Calculated properties

r²SCAN+rVV10 run on Ba2InPb (Amm2, #38) finished: calculated density = 6.07 g/cm³, energy above the lowest-energy combination of other phases = 40 meV atom⁻¹, crystal binding energy relative to isolated atoms = 3.24 eV per atom, total DOS at the Fermi energy = 0.48 per eV per atom
DFT (r2SCAN) run on Y4AgIn3 (Im-3m, #229) finished: calculated density = 6.44 g/cm³, energy above the lowest-energy combination of other phases = 20 meV atom⁻¹, crystal binding energy relative to isolated atoms = 3.87 eV per atom, total DOS at the Fermi energy = 0.77 per eV per atom
DFT (r2SCAN) run on LaSn2 (Cmmm, #65) finished: calculated density = 7.01 g/cm³, energy above the lowest-energy combination of other phases = 15 meV atom⁻¹, crystal binding energy relative to isolated atoms = 4.20 eV per atom, total DOS at the Fermi energy = 0.44 per eV per atom
DFT (r2SCAN) run on Zr2Nb2C3 (C2/m, #12) finished: calculated density = 6.95 g/cm³, energy above the lowest-energy combination of other phases = -8 meV atom⁻¹, crystal binding energy relative to isolated atoms = 7.55 eV per atom, total DOS at the Fermi energy = 0.30 per eV per atom
r²SCAN+D4 run on Si2Te (Cmcm, #63) finished: calculated density = 3.91 g/cm³, energy above the lowest-energy combination of other phases = 56 meV atom⁻¹, total DOS at the Fermi energy = 0.07 per eV per atom
DFT (r2SCAN) run on β-NaFeO2-type lithium gallium selenide finished: calculated density = 4.15 g/cm³, energy above the lowest-energy combination of other phases = -81 meV atom⁻¹, crystal binding energy relative to isolated atoms = 3.42 eV per atom; vs experimental value: density = 4.24 g/cm³ (single crystal, calculated from X-ray cell)
r²SCAN+U+rVV10 run on MgMnCl4 (R-3m, #166) finished: calculated density = 2.72 g/cm³, energy above the lowest-energy combination of other phases = 1 meV atom⁻¹
DFT (r2SCAN) run on Rb2PdO2 (Immm) finished: calculated density = 5.74 g/cm³, energy above the lowest-energy combination of other phases = -51 meV atom⁻¹, crystal binding energy relative to isolated atoms = 3.37 eV per atom
DFT (r2SCAN) run on ZrFe3Ge2 (P2_1/m, #11) finished: calculated density = 7.58 g/cm³, energy above the lowest-energy combination of other phases = 83 meV atom⁻¹, crystal binding energy relative to isolated atoms = 4.84 eV per atom, total DOS at the Fermi energy = 0.39 per eV per atom
DFT (r2SCAN) run on defect chalcopyrite zinc thiogallate (I-4, #82) finished: calculated density = 3.77 g/cm³, energy above the lowest-energy combination of other phases = -30 meV atom⁻¹, crystal binding energy relative to isolated atoms = 3.58 eV per atom; vs experimental value: density = 3.8 g/cm³ (defect chalcopyrite, structure uncertain)
r²SCAN+rVV10 run on BiSbTeSe2 (R3m, #160) finished: calculated density = 6.80 g/cm³, energy above the lowest-energy combination of other phases = -2 meV atom⁻¹, crystal binding energy relative to isolated atoms = 2.95 eV per atom
r²SCAN+rVV10 run on Cs2WSe4 (Pnma, #62) finished: calculated density = 5.03 g/cm³, energy above the lowest-energy combination of other phases = -96 meV atom⁻¹, crystal binding energy relative to isolated atoms = 4.01 eV per atom
r²SCAN+rVV10 run on K2MnBr5 (Cmcm, #63) finished: calculated density = 3.45 g/cm³, energy above the lowest-energy combination of other phases = 29 meV atom⁻¹, crystal binding energy relative to isolated atoms = 3.05 eV per atom
DFT (r2SCAN) run on ZnAlAsS (R3m, #160) finished: calculated density = 3.83 g/cm³, crystal binding energy relative to isolated atoms = 3.32 eV per atom, total DOS at the Fermi energy = 0.062 per eV per atom
DFT (r2SCAN) run on Mo2IrB2 (Pnnm) finished: calculated density = 12.04 g/cm³, energy above the lowest-energy combination of other phases = 43 meV atom⁻¹, crystal binding energy relative to isolated atoms = 6.58 eV per atom, total DOS at the Fermi energy = 0.47 per eV per atom
DFT (r2SCAN) run on La4Cu (I4/m, #87) finished: calculated density = 6.29 g/cm³, energy above the lowest-energy combination of other phases = 5 meV atom⁻¹, crystal binding energy relative to isolated atoms = 3.99 eV per atom, total DOS at the Fermi energy = 1.00 per eV per atom
DFT (r2SCAN) run on Ti6Sn2N (P-3m1, #164) finished: calculated density = 6.15 g/cm³, energy above the lowest-energy combination of other phases = -16 meV atom⁻¹, crystal binding energy relative to isolated atoms = 5.15 eV per atom, total DOS at the Fermi energy = 0.66 per eV per atom
r²SCAN+rVV10 run on 2H β-gallium selenide finished: calculated density = 5.02 g/cm³, energy above the lowest-energy combination of other phases = -90 meV atom⁻¹, crystal binding energy relative to isolated atoms = 3.54 eV per atom; vs experimental value: density = 5.03 g/cm³ (hexagonal)
DFT (r2SCAN) run on double perovskite calcium magnesium tungstate finished: calculated density = 5.52 g/cm³, energy above the lowest-energy combination of other phases = -22 meV atom⁻¹, crystal binding energy relative to isolated atoms = 6.10 eV per atom
DFT (r2SCAN) run on Mn6Ga2C (P4/mmm, #123) finished: calculated density = 6.69 g/cm³, energy above the lowest-energy combination of other phases = 1 meV atom⁻¹, crystal binding energy relative to isolated atoms = 3.79 eV per atom, total DOS at the Fermi energy = 0.50 per eV per atom
r²SCAN+rVV10 run on InAsSe (Pnma, #62) finished: calculated density = 5.55 g/cm³, energy above the lowest-energy combination of other phases = 42 meV atom⁻¹, crystal binding energy relative to isolated atoms = 3.21 eV per atom
DFT (PBEsol) run on Ti3Si (P4_2/n, #86) finished: calculated density = 4.50 g/cm³, energy above the lowest-energy combination of other phases = 27 meV atom⁻¹, total DOS at the Fermi energy = 1.10 per eV per atom
DFT (r2SCAN) run on Bi2OF4 (C2/c, #15) finished: calculated density = 8.61 g/cm³, energy above the lowest-energy combination of other phases = -1 meV atom⁻¹, crystal binding energy relative to isolated atoms = 3.87 eV per atom
r²SCAN+U run on TbCrTeO6 (P-31c, #163) finished: calculated density = 6.48 g/cm³, energy above the lowest-energy combination of other phases = -12 meV atom⁻¹